Nb3W (Pm-3n), +1.12% shear strain between [001] and [110] by optB88-vdW -> density of states within about 0.2 eV of the Fermi energy 1.236 states/eV per atom, energy difference ΔE with respect to the unstrained lattice -0.090 meV/atom, τ -0.070 GPa
In<sub>4</sub>PN<sub>2</sub>Sb (P-4m2, No. 115) by HSE06 -> density of states within about 0.2 eV of the Fermi energy 0.198 states/eV per atom